Task: estimate the LAK on r²SCAN geometries result for an O atom (bonded to 2 In and 1 Ga; 3.42 Å from the defect) (the higher in coupling of 2 such) at interstitial H (charge +1; as a hydroxyl; nearest metals In at 2.5 Å, In at 2.7 Å, In at 2.7 Å, Ga at 2.8 Å and Ga at 2.9 Å) in amorphous In-Ga-O with In:Ga = 3:1 (remark: such values missed their lab check; a learned potential made the glass; includes a lasting rearrangement of the glass).
Answer: ¹⁷O quadrupolar coupling constant C_Q 5.89 MHz

Task: estimate the DFT-PBEsol result for zirconium at the coincidence-lattice interface of copper (111) with the nitrogen-terminated (111) face of TiN (one solute atom per 0.66 nm², matched at 4:3 surface cells, rotated by 30°, TiN strained by -2.4% and -2.4%) (remark: the same calculation in r2SCAN missed its lab check; an idealized interface, with no sites tried inside the TiN; the two sides sheared, so it depends on the coverage).
Answer: ΔW_sep per solute atom (Rice-Wang), solute on the TiN fracture surface, negative for embrittlement -2.15 eV

Task: estimate the PBE0-D3(BJ) result for gaseous Cu(acac)(SMe2) (acac: acetylacetonato).
Answer: dipole moment 3.21 D, HOMO energy, E_HOMO -5.54 eV, computed HOMO-LUMO separation 5.01 eV, zero-point energy (ZPE) 498.5 kJ/mol, absolute entropy at 298 K (standard state) 522 J/(mol K) and harmonic wavenumber of the strongest infrared band 1655 1/cm

Q: What does ωB97X-D3(BJ) give for gaseous MnMe⁻ (sextet, anion of: methylmanganese)?
A: The ZPE is 0.882 eV, the lowest normal-mode frequency (harmonic) is 332 1/cm and the highest harmonic frequency is 3042 1/cm.

Task: estimate the ωB97M-V/SMD//B3LYP-D4 with no outer waters result for the [Ru(HO₂)(OH)(H₂O)₄]2+ cation in aqueous media (octahedral, triplet, ligand bound by 1 O, protonated at O; ligand, in any protonation state: peroxide).
Answer: Ru–ligand Wiberg bond order (O donor) 0.89, Ru–OH Wiberg bond index 0.93, lowest Ru–OH2 Wiberg bond index 0.28 and highest Wiberg bond index (WBI) between Ru and a coordinated water molecule 0.38

Q: What does PBE0-D3(BJ)//ωB97X-D3(BJ) (ωB97X-V for some structures) give for the gas-phase abstraction Ni(tmeda)Cl2 + SiH3 → Ni(tmeda)Cl + SiH3Cl (tmeda: tetramethylethylenediamine) (remark: the same calculation in ωB97M-V missed its lab check on activation energies; the saddle lies below the separated products)?
A: The enthalpy barrier at 298 K with respect to the free reactants on the doublet potential energy surface is -97.3 kJ/mol.

Task: estimate the PBEsol on r²SCAN+rVV10 geometries result for the 180° domain wall on (010) in polar orthorhombic (Pca21) Hf0.917La0.042Ta0.042O2 (with the tetragonal pattern kept and the polar layers in register, one random arrangement of 216 sites) (remark: not checked against measurements).
Answer: mean barrier for the wall to move one step, held flat (with oxygen staying in its cation tetrahedron) 91 mJ/m²

Task: estimate the LAK on r²SCAN geometries result for an In atom (bonded to 5 O; to 6 O without the defect; 2.39 Å from the defect) at an O vacancy holding one H (charge +1; as H on metal; the missing O was bonded to 1 In and 3 Zn; nearest metals Zn at 1.9 Å, Zn at 1.9 Å, Zn at 1.9 Å, In at 2.4 Å and Zn at 3.4 Å) in In-Ga-Zn oxide (amorphous, 1:1:4 metal atomic ratio) (remark: such values missed their lab check, which had only other elements; a learned potential made the glass).
Answer: ¹¹⁵In quadrupole coupling C_Q (eQV_zz/h) -393 MHz

Q: What does LDA on r²SCAN+rVV10 geometries give for a pair of scandium atoms replacing aluminum at the 180-degree domain wall on (21-30) in wurtzite AlN (an IDB* with a kink every 2½ cells, whose step moves those kinks, charge 0, defect at (0.333, 0.667, 0) and (-0.667, -0.333, 0) of the non-polar parent's cell, one defect per 82 Å² of wall) (remark: not checked against measurements)?
A: The binding energy of the defect to the domain wall, positive for attraction is 0.070 eV and the absolute energy difference between the two domains is 0.000 eV.

Q: What does one-shot HSE06 on r²SCAN+rVV10 orbitals and geometries give for a free-standing (100) film of 6 cation layers cut from polar orthorhombic (Pca21) HfO2 (polar axis c, 2×1 cell, bare) (remark: not checked against measurements; the k-mesh can miss a band edge)?
A: The electron affinity E_vac − EC (bulk EC, avg. of both faces) is 2.55 eV.

Q: What does DD-RSH-CAM give for the point defect Ga_Y in cubic Y₂O₃ in Ia-3 (on the 8a site with 6 O neighbours at a mean 2.28 Å) (remark: this charge state isn't settled)?
A: The nearest-neighbor Ga-O distance (charge state 0) is 2.10 Å, the gallium displacement from the lattice site in the 0 charge state is 0.01 Å, the nearest-neighbor Ga-O distance (charge state -2) is 2.55 Å and the gallium displacement from the lattice site in the -2 charge state is 0.02 Å.

Task: estimate the DFT-PBEsol result for polar orthorhombic (Pca21) HfO₂ with Ce on 25% of the cation sites (stress-free, one quasi-random Hf24Ce8O64 cell) (remark: not checked against measurements).
Answer: mean electronic dielectric constant 5.83

Task: estimate the rev-vdW-DF2 on r²SCAN+rVV10 geometries result for one NH3 molecule in amorphous SiCN:H with a hydrogen content of 21 at.% (simulation cell Si₄₆N₃₂C₂₆H₂₈) (remark: not checked against measurements; the glass is a bond-switching model; for the intact gas, which may also react with the glass; in some cells one of the path's saddles is unconfirmed, so the barrier may be too low, or a lower path may be missing, or counted from a lower form of the glass).
Answer: median permeation barrier over 5 cells (highest point on the lowest-barrier path through the glass, relative to the free gas) 2.02 eV and activation energy for diffusion, from the most stable site to the top of the easiest path through the glass (median of 5 cells) 2.46 eV

Q: What does transition-state theory on optB88-vdW//r²SCAN+rVV10 (no better than guessing on published processes) give for the initial uptake of trichloro(cyclopentadienyl)hafnium with no inhibitor on amorphous Si3N4 with 4.3 NH2 and 4.3 NH per nm² versus amorphous SiO2 with 4.1 OH per nm² (precursor at 10 Pa) (remark: r2SCAN+rVV10 missed its lab check on sticking probabilities; first steps on ideal surfaces, not a film's selectivity; one patch of a glass that a learned potential made; the slab has a lower form; this approach missed its lab check on selectivity; uptake on SiO2 may be too low)?
A: The log10 of the Si₃N₄/SiO₂ uptake rate ratio at 150 °C is -0.2, the log10 of the Si₃N₄/SiO₂ uptake rate ratio at 250 °C is -0.5 and the log10 of the Si₃N₄/SiO₂ uptake rate ratio at 350 °C is -0.6.

Task: estimate the HSE06-D3(BJ)//r²SCAN+rVV10 result for the reaction N-H* + Hf(OtBu)4 → N-Hf(OtBu)3* + tBuOH (Hf(OtBu)4 = tetrakis(tert-butoxo)hafnium) on β-Si₃N₄(0001) surface with OH and NH densities of 6.0 and 6.0 nm⁻², respectively (1.50 nm² cell) (remark: not checked against measurements; the slab has a lower form).
Answer: reaction energy to the fully separated products, referenced to the separated reactants -0.39 eV

Q: What does B2GP-PLYP-D3(BJ)//ωB97X-D3(BJ) give for the gas-phase dissociative electron attachment e⁻ + MgCl(NHMe) → MgCl + NHMe⁻ (remark: not checked against measurements)?
A: The Eth (thermochemical, 0 K) is 2.73 eV.

Task: estimate the RPBE ΔSCF on r²SCAN+rVV10 geometries result for a surface Mo atom (bonded to 10 Mo, and to Cl of the adsorbate; 0.1 Å above the adsorbate-free surface's top heavy atom; one of 3 alike) beside intact adsorbed SiHCl3 on bare Mo(110) (coverage 0.89 per nm²) (remark: its lab check passed, but had no case like this; at best metastable, as a reacted form is lower).
Answer: BE(Mo 3d5/2) relative to the Fermi edge with single-line experimental calibration 227.71 eV and Mo 3d5/2 chemical shift referenced to the substrate's own Mo 3d5/2 line -0.18 eV

Task: estimate the ωB97M-V/SMD//B3LYP-D4 result for SiH(GeH₃)(SiH₃)-SiH₃ in water (before any attack on the bond shown by the dash).
Answer: Wiberg bond order (WBO) of the silicon–silicon bond to the leaving group 1, intrinsic atomic orbital partial charge on the central silicon atom 0.04 e, IAO atomic charge on the departing Si atom 0.41 e, orbital energy of the HOMO -9.611 eV and lowest unoccupied molecular orbital (LUMO) energy (state may be diffuse) 1.115 eV

Task: estimate the DFT-r2SCAN result for the point defect Sn_Zr in monoclinic ZrO₂ (charge -2, atom: Sn with 7 O at 2.14 to 2.60 Å, part of the defect).
Answer: net Bader charge on Sn in the ground state 1.56 e

Task: estimate the DFT (LDA) result for wurtzite AlN with Sc on 27.1% of the cation sites ((0001) film at +1% biaxial strain, one quasi-random Al35Sc13N48 cell, single domain) (remark: not checked against measurements).
Answer: second-order elastic constant C11 314 GPa, second-order elastic constant C12 149 GPa, second-order elastic constant C13 137 GPa, second-order elastic constant C33 194 GPa and second-order elastic constant C44 109 GPa

Task: estimate the r²SCAN-D4//ωB97X-D3(BJ) result for the gas-phase DEA reaction CHF₃ + e⁻ → CHF₂ + F⁻ (remark: not checked against measurements).
Answer: Eth (thermochemical, 0 K) 1.99 eV

Q: What does DD-PBE0 on HSE06 geometries give for the point defect Wᵢ in 4H-SiC (4H polytype, charge +1, spin 1/2, about C3v symmetry, nucleus: C with 4 Si at 1.88 to 2.00 Å and 1 W at 2.31 Å, 2.31 Å from the atom with the most spin, mean of 3 alike)?
A: The carbon-13 contact hyperfine coupling is -4.84 MHz, the anisotropic ¹³C HFC A_aniso (A∥ = A_iso + 2A_aniso) is 0.32 MHz and the net unpaired spin inside the atomic Voronoi polyhedron is 0.009 electrons.

Task: estimate the r²SCAN+rVV10 result for BuOH adsorbed on bare monoclinic WO3(001) (coverage 0.92 per nm², intact).
Answer: E_def(surface) 0.28 eV, ΔE_def of the adsorbate 0.06 eV, adsorbate-surface interaction energy E_int at the adsorbed geometry -1.89 eV and nonlocal vdW term of the adsorption energy -0.40 eV

Task: estimate the r²SCAN-D4//ωB97X-D3(BJ) result for the gas-phase reaction e + Si(CF₃)Cl₂ → Si(CF₃)Cl + Cl⁺ + 2e (remark: not checked against measurements).
Answer: Eth (thermochemical, 0 K) 16.59 eV